Calculated properties

Crystal, Case, Method, Remark, Binding energy (positive if bound) relative to interstitial H 5.4 Å into the amorphous HfO2 (Fermi level at the VBM of monolayer MoS2) [eV], Binding energy (positive if bound) relative to interstitial H 5.4 Å into the amorphous HfO2 (Fermi level at mid-gap of monolayer MoS2) [eV], Binding energy (positive if bound) relative to interstitial H 5.4 Å into the amorphous HfO2 (Fermi level at the CBM of monolayer MoS2) [eV]
an O dangling bond (backed by two Hf) with added H near the interface of amorphous HfO2 on monolayer MoS2, 1.2 Å into the amorphous HfO2 from interface 1, r2SCAN+rVV10, one site in one model; a lower structure may be missing; not checked against measurements, 0.48, 0.62, 0.62